Simulation summary

Crystal  Space group  Theory  Result
MnGa<sub>2</sub>S<sub>4</sub>  I-4, No. 82  PBE  net magnetic moment 0.00 μB/atom
CoVO<sub>3</sub>  C2/m, No. 12  r2SCAN  density 5.22 g/cm³; energy above competing phases 71 meV/atom; cohesive energy 5.58 eV/atom
Ta<sub>2</sub>MoReSe<sub>2</sub>  P4mm, No. 99  PBE  net magnetic moment 0.00 μB/atom
PbLaSbO<sub>6</sub>  P6<sub>3</sub>22, No. 182  HSE06  theoretical least direct gap 3.88 eV
BaCu<sub>2</sub>TiSe<sub>4</sub>  Pma2, No. 28  HSEsol  theoretical band gap 1.74 eV
Na<sub>2</sub>CdO<sub>2</sub>  P4<sub>2</sub>/nmc, No. 137  r2SCAN  formation energy -1.24 eV/atom
Fe<sub>2</sub>NiP<sub>6</sub>  Pnnm, No. 58  PBE  density 5.01 g/cm³; energy above competing phases 15 meV/atom; cohesive energy 4.44 eV/atom
RaThF<sub>6</sub>  R-3, No. 148  r²SCAN+rVV10  volume 15.7 Å³/atom